At the BEEF-vdW level, the (101) facet of Sc$_{2}$PdCu$_{2}$ (P4/mbm) (film thickness 12.3 Å) (remark: doubtful: it includes the strain energy of another functional's geometry) shows a specific surface energy of 1.33 J/m^2.
According to LDA, the (110) facet of W$_{4}$Mo$_{5}$ (I4/mmm) (film thickness 6.7 Å) (remark: doubtful: it includes the strain energy of another functional's geometry) has a specific surface energy of 3.46 J/m^2.